Computed values

HSE06 predicts that silicon-site manganese in 4H-carborundum (4H phase, -1 charge state, spin-2 state, on the Si k site, near-Cs symmetry) has a sum of C atomic spin populations of -0.07 electrons, a sum of Mn atomic spin populations of 3.85 electrons and a sum of Si atomic spin populations of 0.21 electrons.